With PBEsol on HSE06 geometries, we obtain for Fe incorporated on the Si sublattice (Fe(Si)) in zinc-blende Si0.5Ge0.5 (an ordered alloy, charge 0, spin 2, about C3v symmetry, nucleus: Ge with 3 Si at 2.39 to 2.40 Å and 1 Fe at 2.47 Å, 2.47 Å from the atom with the most spin) (remark: not a gapped ground state in this method) a local spin population from Voronoi analysis of -0.002 electrons. With HSE, we obtain for interstitial H near the interface of amorphous Al2O3 on amorphous SiO2 (0.7 Å into the amorphous SiO2 from interface 1, bonded to 1 O at charge +1, bonded to 2 Al at charge -1) (remark: one site in one model; this method missed its lab check) an isotropic H-1 hyperfine coupling constant of the atom with the largest spin density, charge state 0 of 1408.6 MHz. Calculations on Y,H-codoped t-ZrO2 (P42/nmc) with 3.12% Y on the cation sublattice and 1.56% H on the anion sublattice (fully relaxed Zr31YO63H supercell, one special quasi-random structure) with r2SCAN+rVV10 (remark: this method missed its lab check) yield an average clamped static dielectric constant of 47.6, a smallest principal component of the clamped static dielectric tensor of 18.5, an intermediate principal static dielectric constant (strain-clamped) of 62.0 and a largest principal static relative permittivity ε^S of 62.1. With HSE06-D3//r2SCAN+rVV10, we obtain for SiH2(NEt2)2 adsorbed on Ge(100)-(2×1), with one OH and one H on each dimer, and every OH on the same side of the row (coverage 0.39 per nm², reacted: split into SiC8H22N2O (with OH from the surface, unbound) and H (on Ge), 1 Si-H bond opened) (remark: not checked against measurements; other products may be lower) a reactive adsorption energy relative to the gas-phase molecule (negative = exothermic) of -1.92 eV. Calculations on solid Zn(C8H14NO)2 (C8H14NO has SMILES CCCN=C(C)C=C(C)[O-]) (molecular crystal, space group C2, 2 formula units per primitive cell) with r2SCAN-D4//rev-vdW-DF2 (remark: the same calculation in rev-vdW-DF2 missed its lab check on differences between like compounds; melting and decomposition are ignored; this method overstates metal-organics' vapor pressures, on average over tenfold) yield a base-10 logarithm of the vapor pressure in Pa at 25 °C of -3.8, a base-10 logarithm of the vapor pressure in Pa at 125 °C of 1.9, a base-10 logarithm of the vapor pressure in Pa at 175 °C of 3.7, a base-10 logarithm of the vapor pressure in Pa at 225 °C of 5.2 and a sublimation point at 1 Torr of 405 K. Calculations on the loss of one H atom from adsorbed CH3CH2OH to the Rh(111) surface, leaving CH2CH2OH* and H*, at a CH2CHCH2 precoverage of 3.0 per nm² (lateral cell area: 1.01 nm²) with RPBE//rev-vdW-DF2 (remark: it binds differently on the clean surface) yield a change in transition-state energy from the clean surface, with both energies relative to the gas of 0.83 eV. Calculations on CH3CH2OH(ads) → CH3CHOH(ads) + H(ads) on Ru(0001) with 1.3 nm⁻² of preadsorbed 1,5-cyclooctadiene (1.59 nm² cell, cod: 1,5-cyclooctadiene) with optB88-vdW//rev-vdW-DF2 (remark: the same calculation in rev-vdW-DF2 missed its lab check on clean surfaces' barriers; it binds differently on the clean surface; the clean surface's cell may differ in width) yield a change in transition-state energy from the clean surface, with both energies relative to the gas of 0.32 eV. With r2SCAN+rVV10, we obtain for a C atom (in C4F3; bonded to 2 C, and to N of the surface) of reacted hexafluorobutadiene (split into 3 × F (on Al) and C4F3 (on Al and N)) on clean AlN(10-10) slab (adsorption density 1.08 nm⁻²) (remark: other products may be lower) a min. C-C bond distance of 1.45 angstrom, a max. C-C bond distance of 1.54 angstrom, a distance from adsorbate C to the bonded surface N atom of 1.30 angstrom and a height z (z = 0 at the top heavy atom of the adsorbate-free surface) of 1.2 angstrom.